## AlRu3NbTi (Amm2, no. 38)
MACE-MPA-0 (machine-learned potential) results
bulk modulus B0: 249 GPa

## IrCoLaGe2 (I-4m2, no. 119)
SevenNet-0 (machine-learned potential) results
bulk modulus B0: 111 GPa

## Rb4MgP2 (R-3m)
PET-MAD-S 1.6 (machine-learned potential) results
bulk modulus B0: 14 GPa

## Mg4CsPAs2 (P4/mmm, no. 123)
HSE06 results
bulk modulus B0: 30 GPa